Calculated properties

We ran DFT (PBEsol) on InAl2NP2 (I-4m2) and found that its bulk modulus K is 98 GPa.
We ran WC on a two-dimensional (2D) nanosheet of CdPSe2S and found that its E_vac − E_CBM is 4.29 eV.
When the (001) Pd4Ag3 surface (I4/mmm, No. 139) (14.0 Å film) is calculated with SG4, the N(E) within ~0.2 eV of E_F is 0.993 states/eV per atom.
When a neutral B vacancy in Hf3BSe3 (P21/m) (28-atom cell) is calculated with HSE06 hybrid DFT, the N(E) within ~0.4 eV of E_F is 0.205 states/eV per atom.
We ran HSE06 hybrid DFT on K3H2F (P-3m1, No. 164) and found that its G_VRH is 13.07 GPa, its Hill-averaged Young's modulus is 31.85 GPa, its stiffness matrix element C11 is 35.98 GPa, its stiffness matrix element C12 is 9.81 GPa, its stiffness matrix element C13 is 10.93 GPa and its stiffness matrix element C33 is 34.64 GPa.
We ran DFT (PBEsol) on Zn at the Mg position in lithium niobate-type magnesium titanate (1 in 8) and found that its energy of substitution is 2.91 eV.
We ran r2SCAN meta-GGA on Mg2Cd2ZnTe5 (Cm) and found that its unit-cell parameter a is 7.876 Å, its b-axis length is 4.547 Å and its lattice constant c is 18.78 Å.
We ran r²SCAN+D3(BJ)-ATM on ordered In0.875Ga0.125Se (Cm, No. 8) and found that its electron effective mass m* is 0.12 m0.